Simulation summary

BiZr2O2 in I4/mmm was studied in r2SCAN, where its shear modulus equals 72 GPa and its Young's modulus equals 185 GPa.
Si2CNF in P3m1, No. 156 was studied in r2SCAN, where its shear modulus equals 49 GPa and its Young's modulus equals 122 GPa.
Cr(SO4)F in C2/c was studied in r2SCAN+U, where its shear modulus equals 53 GPa and its Young's modulus equals 128 GPa.
ZnCo3Fe7GeO16 in P1, No. 1 was studied in r2SCAN+U, where its shear modulus equals 72 GPa and its Young's modulus equals 191 GPa.
Within r2SCAN+rVV10, NaSrSb in Pnma is found to have a shear modulus of 22 GPa and a Young's modulus of 54 GPa.
Within r2SCAN, TmTe in P63/mmc is found to have a shear modulus of 32.2 GPa and a Young's modulus of 84 GPa.
Mg4TeSe3 in R3m was studied in r2SCAN+rVV10, where its shear modulus equals 16 GPa and its Young's modulus equals 43 GPa.
NiPd2Ag2 in R-3m, No. 166 was studied in r2SCAN, where its shear modulus equals 48 GPa and its Young's modulus equals 129 GPa.
Co2NbIn in Fm-3m, No. 225 was studied in r2SCAN, where its shear modulus equals 92 GPa and its Young's modulus equals 237 GPa.
Hf2MoMn3 in P63/mmc, No. 194 was studied in r2SCAN, where its shear modulus equals 75 GPa and its Young's modulus equals 186 GPa.
Within r2SCAN, V3O4 in I4132, No. 214 is found to have a shear modulus of 83 GPa and a Young's modulus of 214 GPa.
As measured, CuFe2O4 (phase not stated) has a Young's modulus of 150 GPa (298 K, approximate). Within r2SCAN+U, CuFe2O4 in P-1, No. 2 is found to have a shear modulus of 49 GPa and a Young's modulus of 133 GPa.